Calculated properties

| crystal | symmetry | system | method | remark | result |
|---|---|---|---|---|---|
| alpha-Zn2BaAs2 | - | Pr-on-Ba substitution | r2SCAN with HSE06 band edges | further charges may be stable; 4f levels left out | transition level above valence band (+1/0) 0.77 eV; transition level below conduction band (+1/0) 0.01 eV |
| monoclinic Nb3CaO8 | Cm, #8 | (010) surface plane, Nb3CaO8 termination above Nb3CaO8 | DFT-r2SCAN | - | tensile surface stress averaged over directions 1.9 N/m |
| rhombohedral ordered Mg0.5Zn0.5Se0.5S0.5 | R3m, #160 | Sm-on-Zn substitution, Δμ at the growth limit of lowest defect ΔH_f | r2SCAN with HSE06 band edges | further charges may be stable | formation energy with Fermi level at valence band top (charge +1) -0.23 eV; formation energy with Fermi level at valence band top (charge -1) 5.64 eV; formation energy with Fermi level at valence band top (charge -2) 9.66 eV |
| rhombohedral ordered Hg0.5Cd0.5Se0.5S0.5 | R3m, #160 | H interstitial, Δμ at the growth limit of lowest defect ΔH_f | r2SCAN+rVV10 with HSE06 band edges | - | formation energy with Fermi level in mid gap 0.77 eV |
| In2AlN3 | Cmc21 | In vacancy, in equilibrium with the phases into which the crystal would decompose | r2SCAN with HSE06 band edges | further charges may be stable | formation energy with Fermi level in mid gap 6.16 eV |
| monoclinic CdCu2GeTeS3 | Cm, #8 | Al-on-Ge substitution | r2SCAN with HSE06 band edges | - | transition level above valence band (0/-1) 0.05 eV; transition level below conduction band (0/-1) 1.15 eV |
| orthorhombic AlZn2La | Cmcm, #63 | (010) surface plane, La termination above 2 Zn | DFT-r2SCAN | - | tensile surface stress averaged over directions 0.6 N/m |
| Cu (copper) | - | Ir at infinite dilution | DFT-r2SCAN | it replaces Cu | heat of solution from its element 0.25 eV; heat of solution at saturation 0.25 eV; change of volume 3.7 Å³ per solute atom; strongest binding with a neighbouring vacancy -0.12 eV |